* Sn4GeSe10 (#164), V(Se)[0] (site 5 of 5), 45-atom cell, from the pure elements: r²SCAN+D3(BJ) formation energy 1.52 eV